First-principles data

formula  case  functional  remark  result
β-Si3N4(0001) slab with 6.0 NH2 and 6.0 NH surface sites per nm²  reaction N-SiHCl2* + NH2 → N-SiCl2* + NH3 (hydrogen abstraction by a radical; following N-H* + SiHCl3 → N-SiHCl2* + HCl; the grafted Si is bonded to one NH of the surface), 1.50 nm² cell  HSE06-D3(BJ)//r²SCAN+rVV10  -  computed gap of the thin slab with its surface states (before the step) 4.51 eV; highest occupied level of the slab (before the step, relative to vacuum) -5.45 eV; lowest unoccupied level of the slab (before the step, relative to vacuum) -0.94 eV; computed gap of the thin slab with its surface states (at the transition state) 1.97 eV; computed gap of the thin slab with its surface states (after the step, with any gaseous product gone) 2.57 eV; highest occupied level of the slab (after the step, with any gaseous product gone, relative to vacuum) -5.52 eV
SiO2(101) (α-cristobalite, 4.9 single silanols/nm²)  reaction O-AlCl2* + N2H4 → O-AlCl(NHNH2)* + HCl (co-reactant's ligand exchange; following O-H* + AlCl3 → O-AlCl2* + HCl; the grafted Al is bonded to one O and one OH of the surface), 1.63 nm² cell  r²SCAN+rVV10  the saddle covers only part of the step  computed gap of the thin slab with its surface states (at the transition state) 4.27 eV